Simulation summary

Crystal  Case  Theory  Remark  Result
clean (001) face of TiSi2 in the C54 structure  surface Ti atom (bonded to 7 Si, and to F of the adsorbate; 0.1 Å above the adsorbate-free surface's top heavy atom) beside intact adsorbed MoF6, adsorbed at a surface density of 0.64 × 10¹⁴ per cm²  r2SCAN ΔSCF on r2SCAN+rVV10 geometries  its lab check passed, but had no case like this; the thin slab distorts; the surface is metastable, as it has a lower form; partly dissociated, with a bond stretched by over 18%; its calibration, in a metal, may not carry over; at best metastable, as a reacted form is lower; a bond of the surface opens  Ti 2p3/2 BE (vs. EF, one-point calibration to experiment) 454.13 eV
clean (100) surface of TiN  surface Ti atom (bonded to 5 N, and to C of the adsorbate; 0.1 Å below the adsorbate-free surface's top heavy atom) beside intact adsorbed AlMe2Cl, adsorbed at a surface density of 0.86 × 10¹⁴ per cm²  RPBE ΔSCF on r2SCAN+rVV10 geometries  its lab check passed, but had no case like this; its calibration, in a metal, may not carry over  Ti 2p3/2 BE (vs. EF, one-point calibration to experiment) 454.79 eV
TiN(111)/amorphous HfO2/TiN(111) with an excess of 5.2 O atoms nm⁻²  Ti atom (bonded to 3 N at 2.04 to 2.06 Å and 3 O at 2.13 to 2.34 Å; in the electrode's outer plane) in a stack  PBEsol ΔSCF on r2SCAN geometries  atoms' shifts narrowly missed their lab check; one small model of the interface; the stack has a lower, rebuilt form  Ti 2p3/2 BE (vs. EF, calibrated to one measured line) 455.53 eV; EB(Ti 2p) − mean EB(Ti 2p, electrode interior) -0.12 eV; initial-state Ti 2p binding-energy shift with respect to the average line position in the electrode interior 0.12 eV; final-state component of the Ti 2p CLS (vs. mean line in the electrode interior) -0.24 eV
bare rutile TiO2(110)  surface Ti atom (bonded to 5 O, and to Cl of the adsorbate; 1.4 Å below the adsorbate-free surface's top heavy atom; one of 2 alike) beside the adsorbed product of the step MoO2Cl2 → MoO2Cl* + Cl*, coverage 0.87 per nm²  r2SCAN ΔSCF on r2SCAN+rVV10 geometries  its lab check passed, but had no case like this; its calibration, in a metal, may not carry over; the product may have lower forms; less sure, as electrons probably drifted into a level that the hole pulls down; less sure for a transition metal in a compound  BE(Ti 2p3/2) relative to E_vac of the surface prior to adsorption (single-line experimental calibration) 463.84 eV
metal-insulator-metal stack (amorphous Al2O3, TiN(001) electrodes)  Ti atom (bonded to 5 N at 2.00 to 2.11 Å; in the electrode's outer plane) in a stack  PBEsol ΔSCF on r2SCAN geometries  atoms' shifts narrowly missed their lab check; one small model of the interface; the stack has a lower, rebuilt form  Ti 2p3/2 BE (vs. EF, calibrated to one measured line) 455.61 eV; EB(Ti 2p) − mean EB(Ti 2p, electrode interior) 0.00 eV; initial-state Ti 2p binding-energy shift with respect to the average line position in the electrode interior 0.04 eV; final-state component of the Ti 2p CLS (vs. mean line in the electrode interior) -0.04 eV